DFT results

| crystal | symmetry | theory | result |
|---|---|---|---|
| YScPtAu | P4mm | DFT-r2SCAN | elastic constant (C11) 158 GPa; elastic constant (C12) 91.6 GPa; elastic constant (C13) 97.7 GPa; elastic constant (C33) 165 GPa; elastic constant (C44) 35.0 GPa; elastic constant (C66) 40.5 GPa |
| Yb5Ni4Sn10 | P4/mbm | DFT-r2SCAN | nearest neighbours (Ni–Sn) 2.51 Å; nearest neighbours (Yb–Sn) 3.07 Å |
| NaNbSeS | P6_3mc | r²SCAN + spin-orbit coupling | valence spin splitting 0.00 meV; conduction spin splitting 13 meV |
| Mg2AuGaSe4 | I-42m | r²SCAN+rVV10 | energy above hull 77 meV/atom; cohesive energy 3.55 eV/atom; density 5.24 g/cm³; formation energy with spin-orbit coupling -0.884 eV/atom |